First-principles data

Formula	Space group	Theory	Remark	Compression modulus [GPa]
C2MoSi	P3m1	PBEsol	-	230
S3Se3SnZr2	P3m1	rVV10	-	37
Zr6ZnAg	Pm-3	MACE-MPA-0 (machine-learned potential)	-	92
B4Nb3Ti	Cm	PBEsol	-	263
C2N2Nb3Zr	P4/mmm	PBEsol	-	306
BaMgPd2	R-3m	PBEsol	-	43
LaCuOS (lanthanum copper oxysulfide)	P4/nmm	PBEsol	-	94
PtTe4V	P-3m1	rVV10	-	47
TiHfAu	P-3m1	PBEsol	-	139
Ta6AgAu3	Amm2	EAM (force field)	doubtful: it relaxed to a cell whose proportions differ from the given one's by over 8%	153
Ca2H4Pt	I4/mmm	PBEsol	-	59
ordered SnSe1.75S0.25	R3m	PBEsol	-	35
Sc3Ni2Ga	P4/mmm	PBEsol	-	106
Cl6IrLiRb2	I4/m	HSE06	-	25
GaTe3Y	Cmc2_1	HSE06+D3(BJ)	-	32
tetragonal palladium oxide	P4_2/mmc	r2SCAN	-	181
OSe3Sr4	R-3m	PBEsol	-	51
AlGa2N2P	P3m1	PBEsol	-	129
C2Ta3V	Pm	PET-OMAD-S (machine-learned potential)	-	228
MoPt3	P4/mmm	PBEsol	-	293
Ir2CoAl3	P4/mmm	PBEsol	-	228
HfSiZr	P4/nmm	HISS	-	131
ordered Hg0.25Mg0.75S0.5Se0.5	Pmm2	PET-OMat-S (machine-learned potential)	-	48
AgCu	P4/mmm	PBEsol	-	139